DFT results

crystal	symmetry	system	theory	mean distance from B to 3 C neighbours (for the defect's B) [Å]	net spin moment [μB]
C (carbon)	Fd-3m, No. 227	Si_C-B_C associate, charge state +1, C_3v symmetry	DFT-r2SCAN	1.525	0